crystal, space group, case, theory, remark, result
(001) Ca2SiO4 surface, #15, 8.9 Å film, HSE06, -, mean distance to the nearest neighbour 1.823 Å; distance between the film's outermost nuclei 7.906 Å; shortest distance between two atoms 1.624 Å
W3PN2, P-62c, -, rSCAN, doubtful: it includes the strain energy of another functional's geometry, formation energy 0.0 eV per atom
MnSn4 intermetallic, #69, "neutral oxygen at an interstitial site, 30-atom cell", PBEsol, doubtful: a label or description may not fit the structure that was computed, largest shift of a host atom 1.039 Å
Gd3FeAlS7 (gadolinium iron aluminum sulfide), #173, "neutral sulfur vacancy (site 3 of 3), 24-atom cell", PBEsol, -, largest shift of a host atom 0.260 Å
CoCrAs2 (cobalt chromium arsenide), #31, "(100) facet, 10.4 Å film", PBEsol, -, surface energy 1.7 J/m²
Pt7Au2, P-31m, "(0001) surface, 13.7 Å film", HSE06, -, work function 5.9 eV
Rb2GeF6, P63mc, "neutral Rb interstitial, 36-atom cell, from the pure elements", GAM, doubtful: it includes the strain energy of another functional's geometry, formation energy 1.9 eV
In2AlP2As, #8, "neutral antisite indium on the aluminum sublattice, 36-atom cell, from the pure elements", PBEsol, -, formation energy 0.7 eV
Ir2Ni10Cu3Au intermetallic, #47, -, PBEsol, -, computed band gap 0.0 eV
CrTiTaC3, Cm, "neutral Ta vacancy (site 2 of 2), 24-atom cell", HSEsol, -, density of states within about 0.4 eV of the Fermi level 0.233 states/eV per atom; spin polarisation near the Fermi level -14.40 %; net spin moment of the cell 0.127 μB; largest spin moment on one atom 1.756 μB
Cu3Au-type Ni3Sn, -, "silver atom occupying a nickel lattice site, 1 in 24", HSE06, doubtful: it includes the strain energy of another functional's geometry, substitution energy 0.8 eV
(0001) hexagonal LaBr3 surface, -, 15.6 Å film, PBEsol, -, surface energy 0.3 J/m²
Ta2RuAl3 intermetallic, #194, "(10-10) facet, 8.8 Å film", r2SCAN+SOC, -, work function 4.1 eV
BaSrCaLaTe4, #10, -, r2SCAN+SOC, -, density of states within about 0.4 eV of the Fermi level 0.387 states/eV per atom; energy of mixing from Ba2CaLaTe4 and Sr2CaLaTe4 in the P2/m structure 5.734 meV/atom
Sr2Nb2O7 (strontium niobium oxide), #12, "(110) facet, 16.9 Å film", HSE06, -, electron affinity 1.7 eV
B-V2O5, C2/c, "Ir substituting for V, 1 in 8", HSE06, -, lattice constant a 12.07 Å; lattice constant b 4.655 Å; lattice constant c 5.302 Å; mean distance from the doped site to its 3 nearest neighbours 1.901 Å; change in volume per atom 1.813 %